NbRu4CuAl4 (space group Amm2), neutral Al-on-Ru antisite (next to 4 Al, 4 Nb and 6 Ru), 40-atom cell, from the pure elements / r2SCAN+SOC (remark: doubtful: it includes the strain energy of another functional's geometry) / formation energy 1.31 eV
rhombohedral Zr3NO (space group R-3, no. 148), (0001) surface plane, d_slab = 10.4 Å / r2SCAN / work function 4.20 eV
monoclinic CaYSc2Se4 (space group P2/m, no. 10), Pb_Ca, substituted fraction x = 1/4 / r2SCAN / density of states within about 0.4 eV of the Fermi level 0.535 states/eV per atom
orthorhombic V2AuS4 (space group Imm2, no. 44), (110) surface plane, d_slab = 6.1 Å / r2SCAN / surface energy 0.97 J/m²